Zn8MoTa3 (P3m1, #156), gallium at the zinc position (GaZn) (site 1 of 4), substituted fraction x = 1/24 by DFT-HSE06 => density of states within about 0.4 eV of the Fermi level 0.270 states/eV per atom
Sc2La2N2O3 (Cm, #8) by DFT-HSE06 => density 5.197 g/cm³, mean distance to the nearest neighbour 2.182 Å, lattice constant a 11.33 Å, lattice constant b 3.340 Å, lattice constant c 8.919 Å, β of the conventional cell 122.9 °
Zn2HgCd4S7 (Cm, #8), phosphorus at the sulfur position (PS) (site 3 of 7), substituted fraction x = 1/21 by r²SCAN+D3(BJ) => theoretical widest gap near the Fermi level 1.380 eV, theoretical gap between filled and empty levels 0.000 eV
SiWO5 (C2/c, #15), indium at the silicon position (InSi), substituted fraction x = 1/4 by DFT-PBEsol => lattice constant a 7.612 Å, lattice constant b 7.595 Å, lattice constant c 7.384 Å, mean distance from the doped site to its 4 nearest neighbours 2.005 Å, change in volume per atom 3.587 %
ordered MgS0.2Se0.8 (010) surface (Immm, #71), 10.8 Å thick film by DFT-PBEsol => theoretical smallest direct gap 2.290 eV
HfSnPtSe6 (Cm), sheet, 1 layer by DFT-PBEsol => electron affinity 4.78 eV
ordered Ta1.25Nb0.75C (Cm, #8), tungsten at the niobium position (WNb) (site 1 of 3), doped with 16.7% tungsten by DFT-PBEsol => density of states within about 0.4 eV of the Fermi level 0.343 states/eV per atom
Bi2Ti (101) surface (I4/mcm, #140), 4.5 Å thick film by r²SCAN+rVV10 (remark: doubtful: it includes the strain energy of another functional's geometry) => surface energy 0.77 J/m2